Simulation summary

Compound, Symmetry, System, Theory, Remark, Electron effective mass m* [m0]
C7H4NiO2S7, No. 15, -, r2SCAN+D3(BJ), doubtful, 5.50
Cd2Pb3SnS6, P3m1, -, PBEsol, -, 0.25
C4Br4S3, No. 2, "(010) biaxial strain, ε = -1.5%", r2SCAN+D3(BJ), doubtful, 1.38
monoclinic hafnium dioxide, -, -, rSCAN, -, 1.45
Al6Se5S, No. 156, "(0001) biaxial strain, ε = +3%", PBEsol+D3, -, 0.49
BaCaNH, No. 186, -, PBEsol, -, 2.75
wolframite indium tantalate, -, "(010) biaxial strain, ε = +2%", mBJ, -, 1.23
defect chalcopyrite mercury gallium selenide, -, uniaxially strained by +2% along [001], GLLB-SC, -, 0.14
ZnSnSSe, No. 186, -, r2SCAN+rVV10, -, 0.43
C6H6In2F2O4, No. 2, pressurized to 0.5 GPa, rVV10, -, 0.96
MgMnSe2, No. 115, -, mTASK, -, 0.22
SrSnZr2O6, No. 146, pressurized to 16 GPa, LAK, -, 0.77
In5GaAlN7, No. 160, "-1.5% strain along the [0001] axis, no transverse cell relaxation", MS0, -, 0.12
MgLa2O4, No. 64, -, r²SCAN, -, 1.01
ordered Hf0.75Zr0.25O2, No. 115, "(001) biaxial strain, ε = -2%", GLLB-SC, -, 1.16
Cs4CdSc2Cl12, R-3m, -, PBEsol, doubtful, 1.92
ilmenite LN, -, uniaxially strained by +1.5% along [1-100], mBEEF, doubtful, 2.25
C6H8O4, P1, at 3 GPa, r²SCAN, doubtful: the cell's symmetry or starting geometry may have kept it from a lower structure, 2.34
ordered Ba0.25Ca0.75S, No. 65, -, PBEsol, doubtful, 0.42
Ca5P8, No. 12, "(001) biaxial strain, ε = -1%", HSE06, doubtful, 0.46
Li2Ba2PBi, No. 187, -, r²SCAN, doubtful, 0.40
Mg3TeSe2, No. 71, "(010) biaxial strain, ε = +1%", OFR2, -, 0.27
ScGaWO6, No. 163, -, r²SCAN, doubtful, 1.00
CsLuCdTe3, No. 63, -, r²SCAN, doubtful, 0.42